Computed values

At the self-consistent phonons (a learned potential corrected by r2SCAN+rVV10, on DFT's structure as the potential relaxed it when warm) level, InSe (Pnnm, orthorhombic) shows a vibrational free energy at 600 K from SCPH with an r2SCAN-corrected potential of -209.3 meV atom⁻¹ and a lattice anharmonicity σ at 600 K calculated by SCPH with an r2SCAN+rVV10-corrected machine-learning force field of 0.357.